Simulation summary

Ge1 Ir1 Lu1 (Pnma) by r2SCAN+rVV10 → formation energy from the elements -1.03 eV/atom
Bi1 O6 Pa1 Rb2 (Fm-3m) by HSE06 → theoretical direct gap Eg^dir 3.07 eV
Ni2 Te2 Tl1 (I4/mmm) by r2SCAN+rVV10 → current spin polarisation (positive for majority spin) 13 %, root mean square Fermi velocity 4.81 10⁵ m/s, lowest plasma frequency ωp along any direction 3.04 eV, product of bulk resistivity and electron mean free path 18.0 10⁻¹⁶ Ω m², best-axis resistivity scaling figure of merit ρ0 × λ 15.7 10⁻¹⁶ Ω m², resistivity–mean free path product along the least favorable axis 25.4 10⁻¹⁶ Ω m²
La1 Na1 Se2 (R-3m) by r²SCAN → electronic part of the relative permittivity at the r²SCAN level 5.29
sodalite-type Cd4Al6O12Te, temperature: 300 by r²SCAN → fractional four-phonon contribution to the inverse lifetime of heat-carrying phonons at 300 K from Boltzmann transport theory at the r2SCAN level 7 %
Dy3GaS6 (Cmc21) by r²SCAN → LTC in the direction of easiest heat flow at 300 K from the phonon Boltzmann equation at the r2SCAN level 3.82 W m-1 K-1, phonon mean free path at 50% cumulative lattice thermal conductivity at 300 K (BTE, r2SCAN) 68.8 nm, Tr(κL)/3 of the isotopically pure material at 300 K (BTE, r2SCAN functional) 3.34 W m-1 K-1, fractional four-phonon contribution to the inverse lifetime of heat-carrying phonons at 300 K from Boltzmann transport theory at the r2SCAN level 5 %
Na1 O3 Sb1 (R-3c) by r2SCAN, averaged at 300 K → ⟨mh*⟩ 2.85 m₀
Bi1 Pb1 Se4 Y1 (P2/m) by r²SCAN → net magnetic moment μ 0.00 μB/atom
SrBeF4 (P21/c) by r²SCAN → mean atomic volume 12.7 Å³/atom
Ir2 Tc1 (Cmcm) by r²SCAN → net magnetic moment μ 0.00 μB/atom
In1 Li2 Pd1 (F-43m) by PBEsol with the coupling to phonons → Sommerfeld coefficient 4.75 mJ/(mol K²)
In1 N3 Ti4 (P-6m2) by r²SCAN → current spin polarisation (positive for majority spin) 0.0 %, lowest plasma frequency ωp along any direction 1.50 eV, largest principal plasma frequency 1.72 eV, product of bulk resistivity and electron mean free path 53.6 10⁻¹⁶ Ω m², best-axis resistivity scaling figure of merit ρ0 × λ 45.3 10⁻¹⁶ Ω m², resistivity–mean free path product along the least favorable axis 58.9 10⁻¹⁶ Ω m²
BiAsO4 (I41/amd) by the Bethe-Salpeter equation (on r2SCAN's bands) → BSE binding energy of the lowest singlet exciton 0.465 eV, energy separation from S1 to the first bright excitonic state 0.000 meV, total oscillator strength per unit volume of the lowest-energy bright exciton 7.07 per nm³, oscillator strength of the first bright exciton along its strongest polarization direction 10.6 per nm³, exciton singlet–triplet splitting 226.3 meV
Ag5 Pd4 Pr1 (P4/mmm), pair: Ag Pd by a learned potential, in random cells that it relaxed and DFT didn't → MLFF-predicted energy of ordering for MLFF-relaxed structures not relaxed in DFT 152 meV/atom
Ge1 N4 Sn1 Zn2 (I-4), temperature: 300 by Boltzmann equation in PET-MAD, on a structure that the potential relaxed and DFT didn't → average κL at 300 K (MLIP, BTE) 44.06 W m-1 K-1, MLIP-BTE lattice thermal conductivity κL in the best-conducting direction at 300 K 45.17 W m-1 K-1, smallest principal value of the MLIP-based BTE lattice thermal conductivity tensor at 300 K 43.5 W m-1 K-1, max-to-min anisotropy ratio of the phonon thermal conductivity at 300 K from BTE calculations with a machine-learned force field 1.04, mean lattice contribution to the thermal conductivity at 300 K with all elements monoisotopic (Boltzmann equation, machine-learnt potential) 47.89 W m-1 K-1, average phonon linewidth-to-frequency ratio at 300 K from the Boltzmann transport equation with a machine-learned interatomic potential 0.7 %
CsCl-type RbH by a calculation of effective masses (r2SCAN on HSE06's structure, without spin-orbit coupling) → average effective mass of holes with the r²SCAN functional 0.60 m₀, DOS effective mass of electrons mde 0.90 m₀, smallest principal value of the conduction-band effective mass tensor 0.42 m₀, electron effective mass in the heaviest direction 0.42 m₀, energy separation to the next conduction band at the CBM 2.96 eV, valence-band DOS effective mass 0.57 m₀